Calculated properties

Ba3Mn2Ge4O14 (C2) by r²SCAN+U -> effective density of valence states at 300 K 5.8e+20 per cm³, distance to the next valence band of its spin 0.11 eV, distance to the valence top of the other spin 0.85 eV
GdC6N9 (Cmcm) by DFT-r2SCAN -> effective density of valence states at 300 K 3.9e+20 per cm³, distance to the next valence band of its spin 0.00 eV, distance to the valence top of the other spin 0.01 eV